Computed values

[LDA on r2SCAN+rVV10 geometries] orthorhombic (Pca2_1) HfO2(001) ferroelectric capacitor with Mo(110) electrodes at zero bias, 8 cation planes thick, bcc Mo strained to fit the film, abrupt single-domain model, polarization counted from cubic fluorite, with 1/2 N added for each outermost cation at its top interface, polarized away from the top interface (remark: not checked against measurements; includes any change in the interface's reconstruction): energy change on adding nitrogen to the stoichiometric interface from N2 at 0 K, no correction applied = -2.30 eV per N added
[PBEsol with a finer k-mesh on r2SCAN+rVV10 geometries] short-circuited Ru(0001)/wurtzite Al0.67Sc0.33N(0001)/Ru(0001) capacitor, 8 cation planes thick, ordered alloy with zigzag chains of the rarer cation, hcp Ru strained to fit the film, abrupt single-domain model, with 1 N added for each outermost cation at its top interface, polarized away from the top interface (remark: not checked against measurements; includes any change in the interface's reconstruction): energy change on adding nitrogen to the stoichiometric interface from N2 at 0 K, no correction applied = 0.45 eV per N added